DFT results

1. orthorhombic Ag3AsS4(100) surface (Pmn21), 3.9 Å film: DFT-PBEsol electron affinity 4.1 eV
2. In2Ga2STe5 (Cm), (010) surface, 8.3 Å film: HISS electron affinity 3.8 eV
3. CuPtBiS3 (P212121), (001) surface, 18.7 Å film: HISS electron affinity 4.0 eV
4. AgAuCl4 (C2/c), sheet, 2 layers: DFT-r2SCAN electron affinity 5.9 eV
5. monoclinic Sn2GeSi2(110) surface (C2/m), 8.2 Å film, hydrogen-capped: DFT-PBEsol electron affinity 3.4 eV
6. tetragonal Ba4SbTe2Br(100) surface (I4/mmm), 3.4 Å film: DFT-HSE06 electron affinity 2.0 eV
7. tetragonal Sr2CaBN3(110) surface (P4/mmm), 10.4 Å film: DFT-HSE06 electron affinity 1.3 eV
8. KSnBr3 (Cmcm), (100) surface, 4.3 Å film: DFT-HSE06 electron affinity 2.4 eV
9. monoclinic RbBS3(001) surface (P21/c), 8.4 Å film: WC electron affinity 2.2 eV
10. monoclinic W5S7Se3 (Cm), nanosheet, 2 layers: HSE06+D3(BJ) (remark: doubtful) electron affinity 3.6 eV
11. monoclinic Sr2P2O7(110) surface (C2/m), 11.4 Å film: DFT-HSE06 electron affinity 0.9 eV
12. Hf2ZrS2Se4, neutral antisite sulfur on the selenium sublattice (S_Se) (next to 2 Hf and 1 Zr) in a sheet, 27-atom cell: DFT-HSE06 electron affinity 4.9 eV
13. anatase-type ZrO2 (I41/amd), (110) surface, 4.2 Å film: DFT-PBEsol electron affinity 2.6 eV; vs experiment: ZrO2 (phase not stated): electron affinity 2.5 eV
14. tetragonal Cd2SeTe(100) surface (P4/nmm), 8.3 Å film: DFT-PBEsol electron affinity 3.9 eV
15. orthorhombic scandium silver tin sulfide ScAgSnS3(010) surface (Cmcm), 20.5 Å film: HISS electron affinity 4.0 eV
16. monoclinic cadmium mercury zinc telluride CdHgZn2Te4(010) surface (Cm), 11.1 Å film: DFT-PBEsol electron affinity 3.9 eV
17. rhombohedral cadmium tin oxide CdSnO3(11-20) surface (R3c), 8.3 Å film: GAM electron affinity 5.4 eV
18. trigonal K6O2Se(11-20) surface (P-31m), 6.9 Å film: DFT-r2SCAN electron affinity 0.9 eV
19. monoclinic Sb6SSe3Te5 (Cm), nanosheet, 1 layer: HISS (remark: doubtful) electron affinity 4.3 eV
20. monoclinic barium copper bismuth selenide BaCuBiSe3(010) surface (P21/m), 6.2 Å film: DFT-r2SCAN electron affinity 3.3 eV
21. hexagonal RbK2Bi intermetallic (P-6m2), (11-20) surface, 6.2 Å film: DFT-HSE06 electron affinity 1.7 eV
22. orthorhombic barium calcium cadmium arsenide BaCaCdAs2(010) surface (Cmc21), 8.8 Å film: HISS electron affinity 1.6 eV
23. B2NAs (C2), sheet, 2 layers: r2SCAN+rVV10 electron affinity 3.7 eV
24. Pb3SnS4 (R-3m), (10-10) surface, 4.8 Å film: DFT-r2SCAN electron affinity 4.1 eV
25. MgSbSe2Br, thin (110)-oriented layer, about 11 Å thick (on the ordered crystal's own axes), with I for the outermost Br: DFT-PBEsol electron affinity 4.2 eV
26. half-Heusler ZrIrAs(110) surface (F-43m), 4.3 Å film: HSE12s electron affinity 3.5 eV
27. orthorhombic K2TlPO4(100) surface (Imm2), 14.2 Å film: HISS electron affinity 2.3 eV
28. orthorhombic cesium palladium telluride Cs2PdTe2(100) surface (Immm), 4.1 Å film: HISS electron affinity 2.7 eV
29. InGa4PAs4 (Imm2), (010) surface, 8.1 Å film: DFT-HSE06 electron affinity 3.7 eV
30. orthorhombic cadmium mercury oxide Cd2HgO3(010) surface (Imm2), 16.2 Å film: DFT-r2SCAN electron affinity 5.6 eV
31. ZrSnSSe3 (Pm), sheet, 2 layers: HSE06+D3 (remark: doubtful) electron affinity 5.2 eV
32. monoclinic scandium oxide ScO2(010) surface (C2/m), 8.4 Å film: DFT-HSE06 electron affinity 1.4 eV